Computed values

1. chalcopyrite cadmium silicon arsenide in #122: GLLB-SC directionally averaged hole effective mass (harmonic mean) 0.162 mₑ
2. BaMnAs2O8 in C2/m: r2SCAN+rVV10 (remark: not the ground state; doubtful) directionally averaged hole effective mass (harmonic mean) 2.603 mₑ
3. BiSeI (bismuth selenoiodide) in #62: WC directionally averaged hole effective mass (harmonic mean) 1.088 mₑ
4. AsSeCl in #156, atomically thin sheet, 1-layer: rev-vdW-DF2 directionally averaged hole effective mass (harmonic mean) 0.799 mₑ
5. InAl₃Zn₂Si₂N₈ in #5: r²SCAN (remark: doubtful) directionally averaged hole effective mass (harmonic mean) 1.771 mₑ
6. Bi₃SbSe₈ in #1: r2SCAN+D3(BJ) directionally averaged hole effective mass (harmonic mean) 0.654 mₑ, mixing energy relative to SbSe₂ and BiSe₂ in the C2/m structure 0.873 meV per atom
7. Ge₂SnClF₇ in #8: vdW-DF-cx (remark: doubtful) directionally averaged hole effective mass (harmonic mean) 3.342 mₑ
8. AlCl₃ (aluminium chloride) in #148, atomically thin sheet, 4L: optB88-vdW (remark: doubtful) directionally averaged hole effective mass (harmonic mean) 1.951 mₑ